Calculated properties

compound; space group; system; theory; remark; result
Si5O4Se6; C222_1, No. 20; -; r2SCAN meta-GGA; -; bulk modulus 8 GPa
RbZrAsSe; R3m; -; HSE06 hybrid DFT; -; calculated band gap 1.03 eV
radium niobium oxide (Ra4Nb6O13); I4/mmm, No. 139; -; r2SCAN meta-GGA; -; magnetic moment 0.00 μB/atom
MgZn3Te4; I-42m; -; r²SCAN+rVV10; -; magnetic moment 0.00 μB/atom
cesium aluminum tungsten oxide (CsAlW2O8); R-3m, No. 166; -; r2SCAN meta-GGA; -; formation energy -2.53 eV/atom
potassium gold sulfide (KAu3S2); P-3m1, No. 164; -; r2SCAN meta-GGA; -; "density 7.10 g/cm³; cohesive energy 3.33 eV/atom"
lithium strontium aluminum nitride (LiSrAlN2); P2_1/c, No. 14; (102) surface; r2SCAN meta-GGA; -; surface energy 0.79 J/m2
Zr8PdBiAs3Te8; R-3m, No. 166; -; r2SCAN meta-GGA; -; "density 7.00 g/cm³; cohesive energy 4.77 eV/atom; states at Fermi level 0.55 per eV per atom"
Fe4BP2; I4/mcm; -; r2SCAN meta-GGA; the magnetic order is undecided; magnetic moment 0.00 μB/atom
lithium iron chromium oxide (LiFeCrO4); Pnma, No. 62; -; r²SCAN+U; -; bulk modulus 113 GPa
LiLuTe2; P-3m1; interstitial H; r2SCAN meta-GGA; -; "binding energy of one added H atom -1.56 eV; volume that one added H atom takes up -5.3 Å³; change of the cell's net moment with one H atom added 0.00 μB"
Au; P63/mmc; -; r²SCAN+rVV10; -; formation energy 0.11 eV/atom